We ran HSE06 hybrid DFT on Ag₄Zn₂TiGeSe₈ (C2, #5) and found that its calculated direct gap E_g,dir is 1.872 eV.
When Ti₂PdAuGa₄ (Amm2, #38) is calculated with DFT (PBEsol), the mean density of states in a window of roughly ±0.2 eV centred on E_F is 0.701 states/eV per atom.
When a nanosheet of TaPtSe₂Te₂ is calculated with optB86b-vdW, the mean density of states in a window of roughly ±0.2 eV centred on E_F is 0.553 states/eV per atom.
When Ti₃Pt (Cmcm, #63) (on the lattice of Hf3Pt) is calculated with DFT (PBEsol), the compression modulus is 47 GPa.
When Bi₄Se₇S (Cm, #8) is calculated with HSE06+D3(BJ), the calculated direct gap E_g,dir is 1.363 eV.
When RbKCsP (P6₃mc, #186) is calculated with HSE06 hybrid DFT, the volume is 41.7 Å3/atom.
When CaSnBr₄ (C2/m, #12) is calculated with rev-vdW-DF2, the a is 14.50 Å, the b-axis length is 4.262 Å, the c lattice constant is 7.481 Å, the D_calc is 3.993 g cm⁻³, the ⟨d_NN⟩ is 2.920 Å and the lattice parameter β (conventional cell) is 120.6 °.
When Ga2AlSb2As (C2221) is calculated with r2SCAN meta-GGA, the direction-averaged hole mass m_h (harmonic mean) is 0.134 m_0.